Computed values

elementary step HCOOH* → COOH* + H* on the Rh(111) surface precovered by 2.5 Me-amd nm⁻², 1.57 nm² cell, Me-amd: N,N'-dimethylacetamidinate
functional: optB88-vdW//rev-vdW-DF2
remark: not checked against measurements
reaction energy (each species adsorbed separately): -0.61 eV

CH$_{3}$OH(a) → CH$_{3}$(a) + OH(a) on oxygen-precovered iridium (111) at 9.7 O nm⁻², 1.03 nm² cell
functional: r2SCAN+rVV10//rev-vdW-DF2
remark: not checked against measurements; the layer rearranges into a higher form than its reference, and a lower one may exist; the search may have missed a lower arrangement of the layer
reaction energy (each species adsorbed separately): 0.65 eV